Li8Cu3Co2O10 in Cm; PBE+U; cell volume per atom: 10.2 A^3/atom
Ni; GGA-PBEsol (remark: doubtful); density ρ: 9.393 g/cm³; average nearest-neighbor distance ⟨d$_{NN}$⟩: 2.448 Å [measured: density 8.9 g/cm³ (cubic, 293 K)]